With PET-OMat-S (machine-learned potential), we obtain for cubic NiAs$_2$ (space group Pa$\bar{3}$) (using the PtAs$_2$ cell parameters) (remark: without LO-TO splitting) a top zone-centre optical mode of 212 cm⁻¹.